Calculated properties

PBEsol run on PdNi2Si2 (#127), neutral missing silicon atom (VSi), supercell of 30 atoms finished: density of states within about 0.4 eV of the Fermi level = 0.312 states/eV per atom